## orthorhombic La2Pt5Zn5 [Pmmm], neutral vacant Zn site (next to 4 Pt and 4 Zn), calculated in a cell of 24 atoms
DFT-PBEsol results
density of states N(E) averaged over approximately EF ± 0.4 eV: 0.456 states/eV per atom

## cubic trinickel silicide [Pm-3m], Ir on the Ni site, 1/24 substitution
r²SCAN+rVV10 results
density of states N(E) averaged over approximately EF ± 0.4 eV: 0.629 states/eV per atom

## rhombohedral Sn2Te3 [R-3m]
rVV10 results
density of states N(E) averaged over approximately EF ± 0.4 eV: 0.576 states/eV per atom

## monoclinic ordered Sr4.5Ca0.5Si3 [C2/m], neutral vacant Sr site (site 1 of 3), calculated in a cell of 32 atoms
hybrid DFT (HSE06) results
density of states N(E) averaged over approximately EF ± 0.4 eV: 0.487 states/eV per atom

## hexagonal CaLaPt4Sn2 [P-6m2]
optB86b-vdW results
density of states N(E) averaged over approximately EF ± 0.4 eV: 0.504 states/eV per atom

## monoclinic CaLaN4 [C2], neutral La on the Ca site, calculated in a cell of 24 atoms
DFT (r2SCAN) results
density of states N(E) averaged over approximately EF ± 0.4 eV: 0.456 states/eV per atom

## L12 PdCu3, Au on the Pd site, 1/8 substitution
AM05 results
density of states N(E) averaged over approximately EF ± 0.4 eV: 0.321 states/eV per atom

## Cr3Si-type Nb3Si, Li on the Nb site, 1/24 substitution
DFT-PBEsol results
density of states N(E) averaged over approximately EF ± 0.4 eV: 0.912 states/eV per atom

## NbRh3 [Pm-3m], Cu substituting for Rh, 4.17% Cu
DFT-PBEsol results
density of states N(E) averaged over approximately EF ± 0.4 eV: 0.642 states/eV per atom

## La2PdAs2 [P63/mmc], Pt substituting for Pd, 1 in 6
HISS results
density of states N(E) averaged over approximately EF ± 0.4 eV: 0.129 states/eV per atom

## PtVMoSe6, neutral Se vacancy (next to 2 Mo and 1 Pt) in a sheet, 27-atom cell
MS-PBEl results
density of states N(E) averaged over approximately EF ± 0.4 eV: 0.431 states/eV per atom

## hexagonal LuCuSi [P6_3/mmc]
DFT (r2SCAN) results
density of states N(E) averaged over approximately EF ± 0.4 eV: 0.336 states/eV per atom

## tetragonal Y2Sc2CSb2 [I4/mmm]
DFT (r2SCAN) results
density of states N(E) averaged over approximately EF ± 0.4 eV: 0.700 states/eV per atom

## CoNiInSb [Pmma], neutral B interstitial, 32-atom cell
hybrid DFT (HSE06) results
density of states N(E) averaged over approximately EF ± 0.4 eV: 0.321 states/eV per atom
near-EF spin polarization: 2.28 %
maximum local spin moment: 1.674 μ_B

## tetragonal Sr2Ir3PtGa4 [P-4m2], neutral Pt interstitial, calculated in a cell of 30 atoms
DFT (LDA) results
density of states N(E) averaged over approximately EF ± 0.4 eV: 0.380 states/eV per atom

## cubic Ba2YbReO6 [Fm-3m], neutral vacant Yb site, calculated in a cell of 40 atoms
DFT (r2SCAN) results
remark: doubtful
density of states N(E) averaged over approximately EF ± 0.4 eV: 0.891 states/eV per atom

## hexagonal BaFeO3, neutral O interstitial, calculated in a cell of 30 atoms
DFT (r2SCAN) results
density of states N(E) averaged over approximately EF ± 0.4 eV: 0.226 states/eV per atom
near-EF spin polarization: -85.83 %
cell spin magnetic moment: 20 μ_B
maximum local spin moment: 3.752 μ_B

## cubic MoAl12 [Im-3], Nb on the Al site, 1/48 substitution
DFT-PBEsol results
density of states N(E) averaged over approximately EF ± 0.4 eV: 0.368 states/eV per atom

## rhombohedral MnFeBr4 [R-3m]
rVV10 results
density of states N(E) averaged over approximately EF ± 0.4 eV: 0.451 states/eV per atom
near-EF spin polarization: -90.17 %
maximum local spin moment: 4.512 μ_B

## rhombohedral V3RuNi3Si5 [R3m], Ta on the vanadium site (site 2 of 3), 1/9 substitution
DFT-PBEsol results
density of states N(E) averaged over approximately EF ± 0.4 eV: 0.631 states/eV per atom
cell spin magnetic moment: 0.000 μ_B
maximum local spin moment: 0.000 μ_B
near-EF spin polarization: 0.12 %

## tetragonal Ti5Te4 [I4/m], Li on the Ti site (7-fold site), 1/15 substitution
optPBE-vdW results
density of states N(E) averaged over approximately EF ± 0.4 eV: 0.977 states/eV per atom

## Ta2AlC MAX phase [P6_3/mmc], Pb on the Ta site, 1/16 substitution
hybrid DFT (HSE06) results
density of states N(E) averaged over approximately EF ± 0.4 eV: 0.275 states/eV per atom

## Mg2AuAg [P4/mmm]
r²SCAN-L results
density of states N(E) averaged over approximately EF ± 0.4 eV: 0.287 states/eV per atom

## orthorhombic Ti3TaAl8 [Amm2], Nb on the Ti site (site 1 of 3), 1/9 substitution
hybrid DFT (HSE06) results
density of states N(E) averaged over approximately EF ± 0.4 eV: 0.279 states/eV per atom

## inverse trirutile WV2O6, Ag on the W site, 1/4 substitution
hybrid DFT (HSE06) results
density of states N(E) averaged over approximately EF ± 0.4 eV: 0.048 states/eV per atom
near-EF spin polarization: 98.19 %
cell spin magnetic moment: 11 μ_B
maximum local spin moment: 1.626 μ_B

## trigonal Zr3SeTe5 [P3m1], neutral vacant Te site (site 5 of 5), calculated in a cell of 36 atoms
rVV10 results
density of states N(E) averaged over approximately EF ± 0.4 eV: 0.428 states/eV per atom

## cubic CrRh3 [Pm-3m], Pt on the Rh site, doped with 4.17% platinum
DFT (r2SCAN) results
density of states N(E) averaged over approximately EF ± 0.4 eV: 1.012 states/eV per atom
near-EF spin polarization: 23.88 %
cell spin magnetic moment: 13.28 μ_B
maximum local spin moment: 2.808 μ_B

## hexagonal palladium silicide, Al on the Pd site (11-fold site), doped with 2.78% aluminum
DFT (r2SCAN) results
density of states N(E) averaged over approximately EF ± 0.4 eV: 0.155 states/eV per atom

## tetragonal ordered Hf0.25Zr0.5Ti0.25N [P4mm], W on the Zr site (site 1 of 2), 1/8 substitution
r²SCAN+D3(BJ)+SOC results
density of states N(E) averaged over approximately EF ± 0.4 eV: 0.361 states/eV per atom

## Sc3ZrO [Cm], neutral Zr vacancy (13-fold site), 30-atom cell
vdW-DF results
density of states N(E) averaged over approximately EF ± 0.4 eV: 1.116 states/eV per atom

## tetragonal Ca3LaPd4 [P4/mmm], Y on the Ca site (next to 6 Ca and 8 Pd), 1/12 substitution
HSEsol results
density of states N(E) averaged over approximately EF ± 0.4 eV: 0.317 states/eV per atom

## hexagonal ordered Hf0.5Zr0.5Sb0.5As0.5 [P-6m2], neutral Sb on the Zr site, calculated in a cell of 32 atoms
hybrid DFT (HSE06) results
density of states N(E) averaged over approximately EF ± 0.4 eV: 0.271 states/eV per atom